Simulation summary

Formula & Space group & System & Method & Remark & Surface energy per unit area [J/m²] \\
\hline
La₅Ge₃C(21-30) surface & P6₃/mcm, no. 193 & - & r2SCAN meta-GGA & - & 0.90 \\
Zr2TaRe3 & R-3m & (10-14) surface & r2SCAN meta-GGA & - & 3.01 \\
CdBe₄Te₅(312) surface & I-4, no. 82 & - & r²SCAN+rVV10 & - & 0.51 \\
Y₄CuAu₃Si₄(0001) surface & P6₃/mmc, no. 194 & - & r2SCAN meta-GGA & - & 1.58 \\
TiSb2 & I4/mcm & (110) surface & r2SCAN meta-GGA & - & 0.96 \\
NaAgSnTe₂(001) surface & P4/nmm, no. 129 & - & r²SCAN+rVV10 & - & 0.26 \\
Sr3Ti14N21 & P3 & (3-1-22) surface & r2SCAN meta-GGA & - & 0.97 \\
Bi12RhTa2ReO28 & P1 & (101) surface & r2SCAN meta-GGA & may be polar & 0.66 \\
CaPbCu₆Al₈O₂₄(210) surface & Pm-3, no. 200 & - & r2SCAN meta-GGA & may be polar & 1.54 \\
Ca₆IrCu₅As₆(11-23) surface & P-62m, no. 189 & - & r2SCAN meta-GGA & - & 1.03 \\
As₄Se₃S₃(010) surface & Cm, no. 8 & - & r²SCAN+rVV10 & - & 0.51 \\
RbScO2 & P212121 & (010) surface & r2SCAN meta-GGA & - & 1.05 \\
thallium pyrovanadate(10-10) surface & P-3m1, no. 164 & - & r2SCAN meta-GGA & - & 0.28 \\
Ba4V2O8Te & C2/m & (001) surface & r2SCAN meta-GGA & - & 0.22 \\
HgCd3Te4 & Amm2 & (001) surface & r²SCAN+rVV10 & - & 0.30 \\
Nb₆O(103) surface & Fddd, no. 70 & - & r2SCAN meta-GGA & - & 2.41 \\